DFT results

Task: estimate the SevenNet-l3i5 (machine-learned potential) result for rhombohedral Sc4CdMgO2 [R-3m] (2 + 2 superlattice) (remark: doubtful: it relaxed to a cell whose proportions differ from the given one's by over 8%).
Answer: atomic volume 17 Å³/atom

Task: estimate the GGA-PBEsol result for rhombohedral Ti3Ta3Ge2 [R32] (1 + 1 superlattice).
Answer: atomic volume 16 Å³/atom

Q: What does GGA-PBEsol give for CuInSeS [Pm] (2 + 2 superlattice)?
A: The atomic volume is 22 Å³/atom.

Q: What does HSE give for NaLiTa2O6 [R3] (1 + 1 superlattice)?
A: The atomic volume is 11 Å³/atom.